Simulation summary

* a-Al$_{2}$O$_{3}$ (7.2 OH/nm²), inhibitor layer of CF3C2H4SH (bound by CF3C2H4SH + OH* → C3H4SF3* + H2O), in-plane cell area 1.11 nm²: ωB97M-V//r2SCAN+rVV10 (remark: r2SCAN+rVV10 missed its lab check on layers' densities and losses; one patch of a glass that a learned potential made; the full layer is unfavourable at 200 °C and 100 Pa; the slab has a lower form) saturation density of molecules, until sites are exhausted or further molecules bind over 0.5 eV more weakly than the first 2.7 molecules per nm²
* cubic Sc2O3 (space group Ia-3), Al on Sc's site, in its lowest form at each charge: HSE06 (remark: not checked against measurements) change in defect formation energy at -1.5% volumetric strain under hydrostatic deformation, charge state 0 -145 meV, change in defect formation energy at +1.5% volumetric strain under hydrostatic deformation, charge state 0 138 meV, formation energy relative to the unstrained crystal at -2% biaxial strain in the (001) plane, most stable orientation, defect charge 0 -218 meV, formation energy relative to the unstrained crystal at +2% biaxial strain in the (001) plane, most stable orientation, defect charge 0 204 meV, ΔE$_{form}$ (-1% strain, uniaxial stress ∥ [110], q = 0, most stable orientation) -49 meV, ΔE$_{form}$ (+1% strain, uniaxial stress ∥ [110], q = 0, most stable orientation) 32 meV
* a-Ta$_{2}$O$_{5}$ (4.7 OH/nm²), reaction O-H* + Ru(EtCp)2 → O-Ru(EtCp)* + EtCpH (Ru(EtCp)2 = bis(ethylcyclopentadienyl)ruthenium) at a full inhibitor layer of acetylacetone (enol) (bound by Hacac + OH* → C5H7O2* + H2O; 3.1 per nm²), less one molecule per cell,, in-plane cell area 1.27 nm²: r2SCAN+rVV10 (remark: one patch of a glass that a learned potential made; the slab has a lower form) H–C distance between the reacting atoms in the transition state 1.37 Å, Ru–O distance between the reacting atoms in the transition state 2.30 Å, O–H distance between the reacting atoms in the transition state 1.22 Å, reacting ruthenium–carbon distance at the transition state, shortest of 5 2.21 Å, maximum reacting Ru-C separation at the transition state among 5 2.97 Å
* O-covered Ir(111) (0.25 ML, fcc sites, 2×2), surface Ir atom (bonded to H and 12 Ir; 3.5 Å below the adsorbate-free surface's top heavy atom) beside reacted Ta(NMe2)5 (split into C10H28N5Ta (on Ir and O) and 2 × H (on Ir)), at a coverage of 0.98/nm²: PBEsol ΔSCF on r2SCAN+rVV10 geometries (remark: its lab check passed, but had no case like this; other products may be lower) iridium 4f7/2 electron binding energy below the Fermi level after calibration against a single experimental peak 60.78 eV, E$_{B}$(Ir 4f7/2) − E$_{B}$(substrate Ir 4f7/2) -0.03 eV
* diamond cubic Si (space group Fd-3m), interstitial Y, net spin 2 μB at charge +1 and 3 μB at charge 0: HSE06 (remark: the spin is unsure; such values missed their lab check) Franck–Condon shift d$_{FC}$ in charge state +1, from the geometry of charge state 0 0.06 eV, Huang-Rhys parameter for charge state +1, from the relaxed geometry of charge state 0 2.0, effective vibrational quantum ħΩ at charge +1 along the generalized coordinate Q between charge states +1 and 0 28 meV, Franck–Condon shift d$_{FC}$ in charge state 0, from the geometry of charge state +1 0.05 eV, Huang-Rhys parameter for charge state 0, from the relaxed geometry of charge state +1 1.8, effective vibrational quantum ħΩ at charge 0 along the generalized coordinate Q between charge states +1 and 0 27 meV
* F-covered monoclinic HfO$_{2}$(-111), 18.3 F atoms/nm², reaction Hf(OCH3)3* + F* → Hf vacancy + HfF(OCH3)3(g) at a top Hf atom (originally bonded to already come out onto the surface, 6.3 Å from its site, and has 6 F), restructured surface, 1.31 nm² supercell: r2SCAN+rVV10 (remark: not checked against measurements; includes a rearrangement of the surface; the surface has many rebuilt forms, and lower ones may exist; the surface is metastable, as it has a lower form) energy to desorb the etch product 3.78 eV
* CH3CHNCH3 adsorbed on Ni/Si-terminated NiSi(111): rev-vdW-DF2 (remark: this method missed its lab check on binding energies) ΔG$_{ads}$ (harmonic approximation, 200 °C, 10 Pa) -0.78 eV, ΔG$_{ads}$ (harmonic approximation, 300 °C, 10 Pa) -0.49 eV, ΔG$_{ads}$ (harmonic approximation, 400 °C, 10 Pa) -0.20 eV
* FeCl(CO)(g) dissociating to FeCl(g) and CO(g): CCSD(T)//ωB97X-D3(BJ) (remark: not checked against measurements; a ground state's spin is unsure) BDE at 0 K 1.56 eV
* gas-phase reaction Rh(EtCp)(chd) + NH3 → Rh(NH2)(chd) + EtCpH, chd: 1,3-cyclohexadiene: r2SCAN-D4//PBE0-D3(BJ) (remark: not checked against measurements) reaction enthalpy at 298 K 191.4 kJ/mol
* amorphous indium gallium zinc oxide with an atomic ratio of In:Ga:Zn = 2:1:1, Ga atom (bonded to 4 O; to 5 O without the defect; 3.41 Å from the defect) at interstitial H (charge +1; as a hydroxyl; nearest metals In at 2.7 Å, In at 2.7 Å, In at 2.8 Å, In at 3.2 Å and Ga at 3.4 Å): LAK on r2SCAN geometries (remark: such values missed their lab check; a learned potential made the glass) gallium-71 quadrupolar coupling C_Q 11.8 MHz
* V_O + 2 H near the a-Al$_{2}$O$_{3}$/a-SiO$_{2}$ interface, depth in a-Al$_{2}$O$_{3}$ = 0.6 Å, relative to interface 1: HSE06 (remark: one site in one model; shallow levels aren't counted; the passivant doesn't stay bonded at the defect; includes a wider rearrangement of the stack; its depth differs with its charge) stable charge state at the VBM of amorphous Al$_{2}$O$_{3}$ 4 e, stable charge state with the Fermi level at the conduction band minimum of a-Al$_{2}$O$_{3}$ 0.00 e
* baddeleyite-type HfO$_{2}$, Ag dopant on a Hf site, N↑ − N↓ equivalent to 0 μB at q = -1 and 1 μB at q = -2: HSE06 ε(−2/−1) − E$_{v}$ 2.11 eV, E$_{c}$ − ε(−2/−1) 3.61 eV
* gaseous triethylgallium (GaEt3), Ga atom (bonded to 3 C), isolated-molecule calculation: r2SCAN+rVV10 length of the Ga–C bond 1.97 Å
* thermal atomic layer deposition of RhSi from RhCl3 and then SiH3N(CH3)2 on the silicon-terminated RhSi(011) surface (MnP structure, b < a < c), doses: 10 Pa for 2 s then 100 Pa for 10 s, with 5 s purges: a mean-field microkinetic model on r2SCAN+rVV10//rev-vdW-DF2 (worse than guessing on published processes) (remark: this model missed its lab check; growth from the precursor alone may be false; some by-products' volatility is assumed; saturation is unsure, as dense layers rebuild the surface; unlimited, CVD-like growth from an endless supply of gas, with solid C favoured; the amount may depend on the film's assumed reach) net per-cycle Rh growth at 300 °C 36 atoms/nm², net per-cycle Si growth at 300 °C 49 atoms/nm²
* interstitial hydrogen in amorphous indium gallium zinc oxide (In:Ga:Zn = 2:1:3), simulation cell of 162 atoms, sample ID 5: r2SCAN + transition-state theory (remark: a learned potential made the glass; the activation energy is too high, to judge by measurements) E$_{a}$ of defect diffusion in charge state +1, 100–400 °C 1.44 eV, log10 D$_{0}$ (cm²/s), q = +1, 100–400 °C -1.4
* aqueous-phase reaction between SiF(SiH$_{3}$)$_{3}$ and H$_{3}$PO$_{4}$ giving Si(SiH$_{3}$)$_{3}$(OP(O)(OH)$_{2}$) and HF, 1 M in pure H2O, no dissociation, no explicit solvent waters: r2SCAN-D4/SMD//B3LYP-D4 (remark: checked against only a few measurements; the continuum hydrates HF too weakly) free-energy change ΔG from reactants to products at 25 °C 36.1 kJ/mol
* rearranged form of amorphous SiO2 with OH, recoil ejection of OH from the surface, OH launched as a whole along the outward normal, its O having 1 bond to surface Si and lying 0.31 Å below the outermost atom, 1.45 nm² surface cell, T = 0 K: RPBE on r2SCAN geometries (remark: not checked against measurements; a learned potential made the glass) energy to remove a neutral OH fragment to infinity without any relaxation 5.69 eV
* the aqueous cleavage of the Si-C bond of Si(CH2SiH3)(OH)2-CH2SiH3 (a cluster model of SiC or SiCO) by water (helped by H2PO4⁻), 3 further explicit waters, etchant at 1 mol/L, dissociative path: r2SCAN-D4/SMD//B3LYP-D4 (remark: this method missed its lab check) Gibbs free energy of the reactant complex relative to the separated reactants at 25 °C 6.6 kJ/mol, Gibbs energy of the first transition state relative to the separated reactants (Si-C breaks and 2 H transfers, 25 °C) 133.5 kJ/mol, G$_{rel}$ of the intermediate (bond cleaved without replacement, T = 25 °C, isolated reactants as zero) 93.6 kJ/mol, G$_{rel}$ of the product complex (25 °C, reference: infinitely separated reactants) -80.9 kJ/mol
* TiN(100) (clean surface), surface Ti atom (bonded to 5 N, and to O of the adsorbate; 0.1 Å below the adsorbate-free surface's top heavy atom) beside intact adsorbed MeOH, at a coverage of 0.86/nm²: RPBE ΔSCF on r2SCAN+rVV10 geometries (remark: its lab check passed, but had no case like this; its calibration, in a metal, may not carry over) titanium 2p3/2 electron binding energy below the Fermi level after calibration against a single experimental peak 454.88 eV
* CH$_{2}$CN(ads) on Mo(110): RPBE//rev-vdW-DF2 (remark: the same calculation in rev-vdW-DF2 missed its lab check) E$_{form}$ (ref. CH$_{4}$(g), NH$_{3}$(g), H$_{2}$(g)) 2.24 eV
* InAs (space group F-43m) doped with 6.6×10²⁰ cm⁻³ S occupying 3.7% of the As sublattice, neutral dopants in a periodic supercell, lattice constants fixed at the undoped r2SCAN+rVV10 values, without SOC: LAK on r2SCAN geometries (remark: the same calculation in HSE06 missed its lab check; the sampled k-points may miss some valleys) absorption-edge blueshift for the pristine host with as many added electrons and a uniform compensating background 1.323 eV, m*$_{opt}$ (undoped host + jellium, same electron concentration) 0.253 m0, unscreened free-carrier plasma energy of the undoped crystal with as many electrons and a uniform neutralising background 1.90 eV
* uncovered Cu(110) substrate, recoil ejection of Cu from the surface, kick along the outward normal to the Cu atom, which has 7 Cu-Cu bonds to the surface and is outermost, 0.72 nm² cell at 0 K: r2SCAN molecular dynamics (remark: this method missed its lab check on differences between elements' cohesive energies; from the kinematics of one elastic head-on hit from behind, so not a sputtering threshold) He ion energy at which the maximum energy transfer equals the threshold recoil energy 20.5 eV, Ne ion energy at which the maximum energy transfer equals the threshold recoil energy 6.24 eV, Ar ion energy at which the maximum energy transfer equals the threshold recoil energy 4.81 eV, Kr ion energy at which the maximum energy transfer equals the threshold recoil energy 4.65 eV, Xe ion energy at which the maximum energy transfer equals the threshold recoil energy 5.19 eV, electron energy E$_{e}$ required to produce the threshold recoil in a head-on elastic collision 118 keV
* OH⁻ attack on SiF$_{3}$-H in water leading to Si–H cleavage, 1 M etchant, 3 more waters treated explicitly, associative channel: ωB97M-V/SMD//B3LYP-D4 (remark: this method missed its lab check; no saddle was found, so a constrained structure stands in for it) Gibbs energy of activation for TS1 measured from the separated reactants (Si-O formation and H transfer, 25 °C) 32.2 kJ/mol
* WF$_{6}$ adsorbed on bare hexagonal La$_{2}$O$_{3}$(0001), non-dissociative adsorption, θ = 0.83 nm⁻²: r2SCAN+rVV10 (remark: a bond of the surface opens) net charge of the adsorbed species by Bader partitioning -0.67 e, adsorption-induced vacuum level shift 1.26 eV